DFT results

crystal, symmetry, system, method, result
antifluorite magnesium stannide, -, +2% (001) biaxial strain, DFT (PBEsol), lowest optical phonon at the zone centre (negative if imaginary) 180.6 cm⁻¹
TiSnC2, P-4m2, -, PET-MAD-S 1.6 (machine-learned potential), lowest optical phonon at the zone centre (negative if imaginary) 183.4 cm⁻¹; mean lattice thermal conductivity at 300 K 68.53 W/(m K); lattice thermal conductivity across the c axis at 300 K 81.40 W/(m K); lattice thermal conductivity along the c axis at 300 K 42.78 W/(m K); mean lattice thermal conductivity at 300 K with a single isotope of each element 84.15 W/(m K)